Within r2SCAN, Mg2CuAl(001) surface (Cmcm) is found to have an adsorption energy of F by r2SCAN of -2.031 eV. Within r2SCAN+rVV10, Zr4PbC2 (Cmcm) is found to have a bulk modulus of 156 GPa.